Calculated properties

Calculations on an ordinary Si-Si bond with an additional hydrogen atom close to the interface between SiO2 and fully relaxed Si0.5Ge0.5(001) (within Si0.5Ge0.5, 0.7 Å from interface no. 2) with DFT (r2SCAN) (remark: one site in one model; a metastable level in HSE06; the passivant doesn't stay bonded at the defect; the same calculation in HSE06 missed its lab check) yield a thermodynamic charge-state transition energy (0/-1) from the valence band top of Si0.5Ge0.5 of 0.32 eV.